Computed values

Task: estimate the ωB97M-V//ωB97X-D3(BJ) result for the gas-phase dissociative electron attachment e⁻ + Ta(CH2Ph)Cl4 → Ta(CH2Ph)Cl3 + Cl⁻ (remark: not checked against measurements).
Answer: thermochemical threshold at 0 K 0.11 eV

Q: What does CCSD(T)//ωB97X-D3(BJ) give for the gas-phase dissociative ionization e⁻ + ZrF → Zr + F⁺ + 2 e⁻ (remark: not checked against measurements; a ground state's spin is unsure; an atom's spin-orbit lowering may be too small)?
A: The thermochemical threshold at 0 K is 23.76 eV.

Q: What does PBE0-D3(BJ)//ωB97X-D3(BJ) give for the gas-phase dissociative electron attachment e⁻ + SiCl(OMe)3 → Si(OMe)3⁻ + Cl (remark: not checked against measurements)?
A: The thermochemical threshold at 0 K is 3.75 eV.

Task: estimate the PBE0-D3(BJ)//ωB97X-D3(BJ) result for the electron-impact fragmentation of AlH(OSiH₃) gas into the cation Al(OSiH₃)⁺ and the atomic anion H⁻ (remark: not checked against measurements).
Answer: thermochemical threshold at 0 K 9.70 eV

Q: What does PBE0-D3(BJ)//ωB97X-D3(BJ) give for the gas-phase dissociative ionization e⁻ + AsH2(NHtBu) → AsH(NHtBu)⁺ + H + 2 e⁻ (remark: not checked against measurements)?
A: The thermochemical threshold at 0 K is 9.49 eV.

Task: estimate the r2SCAN-D4//ωB97X-D3(BJ) result for the gas-phase dissociative ionization e⁻ + [GaH3]2 → GaH3⁺ (as loosely held pieces) + GaH3 + 2 e⁻ (remark: not checked against measurements).
Answer: thermochemical threshold at 0 K 11.34 eV

Task: estimate the CCSD(T)//ωB97X-D3(BJ) result for the gas-phase ion-pair formation e⁻ + IrCl3(NH2) → IrCl3⁻ + NH2⁺ + e⁻ (remark: not checked against measurements; a ground state's spin is unsure).
Answer: thermochemical threshold at 0 K 10.32 eV

Q: What does CCSD(T)//ωB97X-D3(BJ) give for the gas-phase dissociative ionization e⁻ + AlBr3(NHMe2) → AlBr2(NHMe2) + Br⁺ + 2 e⁻ (remark: not checked against measurements)?
A: The thermochemical threshold at 0 K is 16.29 eV.

Task: estimate the r2SCAN-D4//ωB97X-D3(BJ) result for the gas-phase dissociative electron attachment e⁻ + GeCl(OH) → GeCl⁻ + OH (remark: not checked against measurements).
Answer: thermochemical threshold at 0 K 2.99 eV

Q: What does r2SCAN-D4//ωB97X-D3(BJ) give for the gas-phase dissociative ionization e⁻ + BCl2(OiPr) → BCl2⁺ + OiPr + 2 e⁻ (remark: not checked against measurements)?
A: The thermochemical threshold at 0 K is 13.02 eV.

Task: estimate the B2GP-PLYP-D3(BJ)//ωB97X-D3(BJ) result for the gas-phase dissociative ionization e⁻ + MgCp(NCO) → MgCp⁺ + NCO + 2 e⁻ (remark: not checked against measurements).
Answer: thermochemical threshold at 0 K 11.55 eV

Q: What does r2SCAN-D4//ωB97X-D3(BJ) give for the electron-impact fragmentation of YCl₂Br gas into the cation YCl₂⁺ and the atomic anion Br⁻ (remark: not checked against measurements)?
A: The thermochemical threshold at 0 K is 7.89 eV.

Q: What does r2SCAN-D4//ωB97X-D3(BJ) give for the gas-phase dissociative ionization e⁻ + AsCl2(NCO) → AsCl2⁺ + NCO + 2 e⁻ (remark: not checked against measurements)?
A: The thermochemical threshold at 0 K is 11.80 eV.

Q: What does ωB97M-V//ωB97X-D3(BJ) give for the gas-phase ion-pair formation e⁻ + Al(nPr)Cl2 → AlCl2⁻ + nPr⁺ (rearranged) + e⁻ (remark: not checked against measurements)?
A: The thermochemical threshold at 0 K is 8.12 eV.

Task: estimate the ωB97M-V//ωB97X-D3(BJ) result for the gas-phase dissociative electron attachment e⁻ + SnH(NMe2)2 → Sn(NMe2)2 + H⁻ (remark: not checked against measurements).
Answer: thermochemical threshold at 0 K 0.41 eV

Task: estimate the PBE0-D3(BJ)//ωB97X-D3(BJ) result for the gas-phase dissociative ionization e⁻ + 2-C5F8 → CF3CCCF2 + CF3⁺ + 2 e⁻ (parent molecule: octafluoro-2-pentyne).
Answer: thermochemical threshold at 0 K 12.32 eV

Q: What does r2SCAN-D4//ωB97X-D3(BJ) give for the gas-phase ion-pair formation e⁻ + AlMe3(AsH3) → AlMe2(AsH3)⁺ + CH3⁻ + e⁻ (remark: not checked against measurements)?
A: The thermochemical threshold at 0 K is 8.78 eV.

Task: estimate the B2GP-PLYP-D3(BJ)//ωB97X-D3(BJ) result for dissociative electron attachment to gas-phase SnCl₂ yielding SnCl⁻ + Cl (remark: not checked against measurements).
Answer: thermochemical threshold at 0 K 2.60 eV

Q: What does ωB97M-V//ωB97X-D3(BJ) give for the reaction SiCl(OH)₂(g) + e⁻ → SiCl(OH)(g) + OH⁺(g) + 2e⁻ (remark: not checked against measurements)?
A: The thermochemical threshold at 0 K is 16.23 eV.

Q: What does CCSD(T)//ωB97X-D3(BJ) give for the gas-phase dissociative ionization e⁻ + AsHF2 → AsHF + F⁺ + 2 e⁻ (remark: not checked against measurements)?
A: The thermochemical threshold at 0 K is 21.98 eV.

Task: estimate the r2SCAN-D4//ωB97X-D3(BJ) result for the electron-impact fragmentation of SeO₂Cl gas into the cation SeOCl⁺ and the atomic anion O⁻ (remark: not checked against measurements).
Answer: thermochemical threshold at 0 K 10.73 eV

Q: What does B2GP-PLYP-D3(BJ)//ωB97X-D3(BJ) give for the gas-phase dissociative ionization e⁻ + (SiMe2OMe)2O → CH3Si(O)(CH3)OSi(CH3)2OCH3⁺ (rearranged) + CH3 + 2 e⁻ (parent molecule: 1,3-dimethoxytetramethyldisiloxane) (remark: not checked against measurements)?
A: The thermochemical threshold at 0 K is 8.70 eV.

Task: estimate the ωB97M-V//ωB97X-D3(BJ) result for the gas-phase dissociative ionization e⁻ + GaMe2(CH2SiMe3) → GaMe(CH2SiMe3)⁺ + CH3 + 2 e⁻ (remark: not checked against measurements).
Answer: thermochemical threshold at 0 K 8.83 eV

Task: estimate the B2GP-PLYP-D3(BJ)//ωB97X-D3(BJ) result for the gas-phase ion-pair formation e⁻ + AlMe(SMe) → AlMe⁺ + SMe⁻ + e⁻ (remark: not checked against measurements).
Answer: thermochemical threshold at 0 K 8.30 eV

Q: What does r2SCAN-D4//ωB97X-D3(BJ) give for the gas-phase dissociative electron attachment e⁻ + GaMe2(tBu) → GaMe(tBu) + CH3⁻ (remark: not checked against measurements)?
A: The thermochemical threshold at 0 K is 3.05 eV.

Q: What does r2SCAN-D4//ωB97X-D3(BJ) give for the gas-phase dissociative ionization e⁻ + WO2(OEt)2 → WO2(OEt) + OEt⁺ (rearranged) + 2 e⁻ (remark: not checked against measurements)?
A: The thermochemical threshold at 0 K is 10.97 eV.

Task: estimate the r2SCAN-D4//ωB97X-D3(BJ) result for the gas-phase ion-pair formation e⁻ + 1-C4H8 → allyl⁺ + CH3⁻ + e⁻ (parent molecule: 1-butene, allyl: allyl radical) (remark: not checked against measurements).
Answer: thermochemical threshold at 0 K 11.17 eV

Task: estimate the ωB97M-V//ωB97X-D3(BJ) result for the gas-phase dissociative ionization e⁻ + MeCN → CMe⁺ + N + 2 e⁻ (parent molecule: acetonitrile).
Answer: thermochemical threshold at 0 K 17.55 eV

Q: What does r2SCAN-D4//ωB97X-D3(BJ) give for the gas-phase dissociative ionization e⁻ + LaCl2(NHMe) → LaCl2 + NHMe⁺ (rearranged) + 2 e⁻ (remark: not checked against measurements)?
A: The thermochemical threshold at 0 K is 9.89 eV.

Task: estimate the ωB97M-V//ωB97X-D3(BJ) result for the gas-phase dissociative ionization e⁻ + Et2S → CH3CH2SCH2CH2 + H⁺ + 2 e⁻ (parent molecule: diethyl sulfide) (remark: not checked against measurements).
Answer: thermochemical threshold at 0 K 17.70 eV

Q: What does ωB97M-V//ωB97X-D3(BJ) give for the gas-phase dissociative electron attachment e⁻ + Sc(SiMe3)Cl2 → ScCl2⁻ + SiMe3 (remark: not checked against measurements)?
A: The thermochemical threshold at 0 K is 0.70 eV.

Task: estimate the r2SCAN-D4//ωB97X-D3(BJ) result for the electron-attachment-induced cleavage of vapor-phase SnF₂(NH₂)₂ into neutral SnF(NH₂)₂ and the atomic fluorine anion (remark: not checked against measurements).
Answer: thermochemical threshold at 0 K 1.43 eV